Computed values

MgTi2Pt2 (P4/mbm) was studied in r²SCAN, where its reflectivity (450 nm) equals 49 %, its reflectivity (550 nm) equals 58 %, its reflectivity (633 nm) equals 56 % and its reflectivity (650 nm) equals 57 %. K5IrO6 (C2/m) was studied in r²SCAN, where its effective mass m_n* for electrons 4° away from the c axis equals 16 mₑ and its conduction-band effective mass along b equals 32 mₑ. Within r²SCAN, AgAu12Al6 (R-3) is found to have an absorptive part of the interband relative permittivity at 3 eV of 8.8 and an absorptive part of the interband relative permittivity at 5 eV of 5.0. Within r2SCAN+rVV10, KSn2P2 (R-3m) is found to have a Sn-5s N(E_F) per eV per Sn atom of 0.15, a Sn-5p N(E_F) per eV per Sn atom of 0.15 and a P-3p N(E_F) per eV per P atom of 0.38.